Computed values

According to AM05, AgAuPdSn (100) in Pmn21 (7.0 Å thick) has an electronic density of states near the Fermi level (within about 0.2 eV) of 0.490 states/eV per atom. At the PBE level, TaTi2C3 (010) in Immm (4.4 Å thick) shows an electronic density of states near the Fermi level (within about 0.2 eV) of 0.387 states/eV per atom. According to RPBE, NbSe2 (niobium diselenide) in P63/mmc has an electronic density of states near the Fermi level (within about 0.2 eV) of 0.901 states/eV per atom. According to RPBE, the (0001) surface of hcp Ag in P63/mmc (18.8 Å film) has an electronic density of states near the Fermi level (within about 0.2 eV) of 0.279 states/eV per atom. According to PBEsol, D022 Pd3In (100) (8.2 Å thick) has an electronic density of states near the Fermi level (within about 0.2 eV) of 0.567 states/eV per atom. At the r2SCAN+SOC level, Th2Al (101) in I4/mcm (11.2 Å thick) shows an electronic density of states near the Fermi level (within about 0.2 eV) of 1.185 states/eV per atom. According to PBE+SOC, B2 ScAg in Pm-3m has an electronic density of states near the Fermi level (within about 0.2 eV) of 0.839 states/eV per atom and a mean Fermi speed of 4.294 10⁵ m/s. According to PBE, the (100) surface of MnP (manganese phosphide) in Pnma (5.2 Å thick) (remark: doubtful) has an electronic density of states near the Fermi level (within about 0.2 eV) of 0.704 states/eV per atom. At the PBE level, SnIn in C2/m shows an electronic density of states near the Fermi level (within about 0.2 eV) of 0.471 states/eV per atom and a mean Fermi speed of 12.99 10⁵ m/s. According to PBEsol, the (110) surface of B2 NiMn in Pm-3m (10.1 Å film) has an electronic density of states near the Fermi level (within about 0.2 eV) of 0.611 states/eV per atom, a spin polarization near EF of -28.42 % and a maximum site-projected spin moment of 3.526 Bohr magnetons. At the PBE level, CoNiSi4 in R-3m shows an electronic density of states near the Fermi level (within about 0.2 eV) of 0.175 states/eV per atom. At the PBE level, the (100) surface of η2-AlCu in C2/m (4.0 Å film) shows an electronic density of states near the Fermi level (within about 0.2 eV) of 0.471 states/eV per atom. At the r2SCAN+rVV10 level, Ta2VC3 (010) in C2/c (9.3 Å thick) shows an electronic density of states near the Fermi level (within about 0.2 eV) of 0.384 states/eV per atom. According to PBE, the (010) surface of WMo in Cmmm (9.0 Å film) (remark: doubtful) has an electronic density of states near the Fermi level (within about 0.2 eV) of 0.884 states/eV per atom. At the PBE level, B1 indium nitride (001) (11.8 Å thick) shows an electronic density of states near the Fermi level (within about 0.2 eV) of 0.088 states/eV per atom. At the PBEsol level, Co3Pd (100) in Imm2 (6.4 Å thick) shows an electronic density of states near the Fermi level (within about 0.2 eV) of 1.277 states/eV per atom, a spin polarization near EF of -74.23 % and a maximum site-projected spin moment of 1.976 Bohr magnetons.